According to DFT (PBEsol), Na₂PdH₂ (space group I4/mmm) has a product of resistivity and electron mean free path along the c direction of 551.5 10⁻¹⁶ Ω m².
According to PET-OMat-S+D3(BJ) (machine-learned potential), Sb2Se2Te (space group R-3m) (+3% biaxial strain in the (0001) plane) has an elastic strain energy of 9.012 meV/atom and an average in-plane stress (tensile positive) of 1.719 GPa.
According to DFT (PBEsol), InB₃O₆ (space group C2) (lattice parameters set to BiB₃O₆ values) has a computed bandgap energy of 1.90 eV.
At the DFT (LDA) level, La2ScFeO6 (space group P4/mmm) (remark: doubtful) shows a largest single-site spin moment (m_max) of 2.037 μ_B.